## V₃W₂C₃ (space group I4/mmm), (112)-oriented surface
DFT-PBEsol results
electron work function: 4.2 eV